Compound; Space group; Theory; Result
trigonal Cu2GaGe; P3m1, #156; DFT-r2SCAN; calculated band gap 0.00 eV
rhombohedral CaTi5Ag; R3m, #160; DFT-r2SCAN; volume 19.6 Å³/atom